DFT-r2SCAN run on AgAu5Zn4 (space group P4/mmm) finished: average interband contribution to Im(ε) in the 800–2500 nm range = 27